First-principles data

According to RPBE, Cl diffusion along the coincidence interface of Cu(111) with O-terminated α-quartz SiO2(0001) (matched at 4:1 surface cells, rotated by 0°, SiO2 strained by 2.8% and 2.8%) (remark: the same calculation in r2SCAN missed its lab check; an idealized interface; may depend on the cell's width) has an activation energy difference relative to bulk diffusion, along the easiest direction of 0.24 eV and a Q$_{gb}$ − Q$_v$ + E$_{seg}$ (minimum over directions, E$_{seg}$ < 0 for segregation) of -1.78 eV.

According to DFT-r2SCAN, F diffusion along the coincidence interface of Ru(0001) with Si-terminated 3C-SiC(111) (4:3 supercell match, relative rotation 30°, with the strain (1.4% and 1.4%) applied to SiC) (remark: this method missed its lab check; an idealized interface; not relaxed in its magnetic state) has an activation energy difference relative to bulk diffusion, along the easiest direction of -0.03 eV and a Q$_{gb}$ − Q$_v$ + E$_{seg}$ (minimum over directions, E$_{seg}$ < 0 for segregation) of -3.06 eV.